First-principles data

Within r2SCAN+rVV10 shifted to the HSE06 gap, orthorhombic V(SO<sub>4</sub>)F<sub>3</sub> (Pbcn) is found to have a refractive index at 589 nm (along a) of 1.92, a refractive index at 589 nm (along b) of 2.88 and a refractive index at 589 nm (along c) of 2.11.

Within r2SCAN+rVV10 shifted to the HSE06 gap, tetragonal Cs<sub>2</sub>TcI<sub>5</sub>Cl (I4mm) is found to have a refractive index at 589 nm (across c) of 2.78 and a refractive index at 589 nm (along c) of 2.46.

triclinic C<sub>10</sub>H<sub>8</sub>F<sub>3</sub>NO (P-1) was studied in r2SCAN+rVV10 shifted to the HSE06 gap, where its refractive index at 589 nm (at 20° from b) equals 1.51, its refractive index at 589 nm (at 43° from c) equals 1.83 and its refractive index at 589 nm (at 50° from c) equals 1.94.

orthorhombic Li<sub>5</sub>NiCl<sub>8</sub> (Cmmm) was studied in r2SCAN+U shifted to the HSE06 gap, where its refractive index at 589 nm (along a) equals 1.35, its refractive index at 589 nm (along b) equals 1.52 and its refractive index at 589 nm (along c) equals 1.58.

Within r2SCAN+rVV10 shifted to the HSE06 gap, triclinic C<sub>10</sub>H<sub>23</sub>NO<sub>4</sub> (P-1) is found to have a refractive index at 589 nm (at 15° from b) of 1.55, a refractive index at 589 nm (at 29° from a) of 1.70 and a refractive index at 589 nm (at 37° from c) of 1.72.

Within r2SCAN+rVV10 shifted to the HSE06 gap, monoclinic C<sub>5</sub>H<sub>3</sub>NOS (P2<sub>1</sub>/c) is found to have a refractive index at 589 nm (nearly perpendicular to the bc plane) of 1.52, a refractive index at 589 nm (at 9° from c) of 1.97 and a refractive index at 589 nm (along b) of 2.25.

Within r2SCAN+rVV10 shifted to the HSE06 gap, Rb2HgCdBr6 (C2/m) is found to have a refractive index at 589 nm (along b) of 2.14, a refractive index at 589 nm (at 62° from a) of 2.15 and a refractive index at 589 nm (at 19° from c) of 2.24.

monoclinic CsAsIF<sub>3</sub> (C2/m) was studied in r2SCAN shifted to the HSE06 gap, where its refractive index at 589 nm (at 3° from a) equals 1.73, its refractive index at 589 nm (along b) equals 1.88 and its refractive index at 589 nm (nearly perpendicular to the ab plane) equals 1.89.

Within r2SCAN shifted to the HSE06 gap, orthorhombic MnSc<sub>2</sub>PuO<sub>8</sub> (Cmmm) is found to have a refractive index at 589 nm (along a) of 2.65, a refractive index at 589 nm (along b) of 2.48 and a refractive index at 589 nm (along c) of 3.16.

Within r2SCAN+U+rVV10 shifted to the HSE06 gap, triclinic RbSrCo<sub>2</sub>Br<sub>8</sub> (P-1) is found to have a refractive index at 589 nm (at 37° from c) of 1.62, a refractive index at 589 nm (at 11° from b) of 1.75 and a refractive index at 589 nm (at 41° from a) of 2.13.

tetragonal AgPtF<sub>4</sub> (I4/mcm) was studied in r2SCAN shifted to the HSE06 gap, where its refractive index at 589 nm (across c) equals 2.73 and its refractive index at 589 nm (along c) equals 2.45.

orthorhombic Ba<sub>2</sub>(CO<sub>3</sub>)F<sub>2</sub> (Pbcn) was studied in r2SCAN shifted to the HSE06 gap, where its refractive index at 589 nm (along a) equals 1.66, its refractive index at 589 nm (along b) equals 1.66 and its refractive index at 589 nm (along c) equals 1.58.

Within r2SCAN shifted to the HSE06 gap, orthorhombic MgZnZrO<sub>4</sub> (Imma) is found to have a refractive index at 589 nm (along a) of 1.89, a refractive index at 589 nm (along b) of 1.96 and a refractive index at 589 nm (along c) of 1.98.

rhombohedral Ca<sub>2</sub>CdNpO<sub>6</sub> (R3) was studied in r2SCAN shifted to the HSE06 gap, where its refractive index at 589 nm (across c) equals 2.06 and its refractive index at 589 nm (along c) equals 2.04.

Within r2SCAN shifted to the HSE06 gap, rhombohedral RbInO<sub>2</sub> (R-3m) is found to have a refractive index at 589 nm (across c) of 1.96 and a refractive index at 589 nm (along c) of 1.89.

monoclinic BaGdF<sub>5</sub> (C2/c) was studied in r2SCAN shifted to the HSE06 gap, where its refractive index at 589 nm (at 38° from a) equals 1.53, its refractive index at 589 nm (at 41° from c) equals 1.55 and its refractive index at 589 nm (along b) equals 1.55.

TlNdMo2O8 (P4/nnc) was studied in r2SCAN shifted to the HSE06 gap, where its refractive index at 589 nm (across c) equals 2.14 and its refractive index at 589 nm (along c) equals 2.18.

monoclinic NaSr<sub>2</sub>LaS<sub>4</sub> (P2/m) was studied in r2SCAN+rVV10 shifted to the HSE06 gap, where its refractive index at 589 nm (at 44° from a) equals 2.24, its refractive index at 589 nm (along b) equals 2.26 and its refractive index at 589 nm (at 25° from c) equals 2.32.

tetragonal Hf<sub>3</sub>Ni<sub>4</sub>Bi<sub>2</sub>Sb<sub>2</sub> (I-42m) was studied in r2SCAN shifted to the HSE06 gap, where its refractive index at 589 nm (across c) equals 5.09 and its refractive index at 589 nm (along c) equals 5.08.

Within r2SCAN+U shifted to the HSE06 gap, CsK2CrO4 (I-42m) is found to have a refractive index at 589 nm (across c) of 1.76 and a refractive index at 589 nm (along c) of 1.75.

Bi4Ti3O12 (Aea2) was studied in r2SCAN shifted to the HSE06 gap + spin-orbit coupling, where its refractive index at 589 nm (along a) equals 2.50, its refractive index at 589 nm (along b) equals 2.55 and its refractive index at 589 nm (along c) equals 2.49. Experiment gives Bi4Ti3O12 (phase not stated) a refractive index of 2.6725 (at 589 nm) and a refractive index of 2.59 (single crystal).

Within r2SCAN+rVV10 shifted to the HSE06 gap, triclinic RbSCl<sub>3</sub> (P-1) is found to have a refractive index at 589 nm (at 39° from b) of 1.59, a refractive index at 589 nm (at 50° from c) of 1.98 and a refractive index at 589 nm (at 36° from a) of 2.11.

tetragonal Tl<sub>2</sub>HgSiSe<sub>4</sub> (I-42m) was studied in r2SCAN+rVV10 shifted to the HSE06 gap, where its refractive index at 589 nm (across c) equals 3.73 and its refractive index at 589 nm (along c) equals 3.62.

trigonal Ni<sub>15</sub>Ti<sub>4</sub>O<sub>24</sub> (P-3m1) was studied in r2SCAN+U shifted to the HSE06 gap, where its refractive index at 589 nm (across c) equals 2.28 and its refractive index at 589 nm (along c) equals 2.29.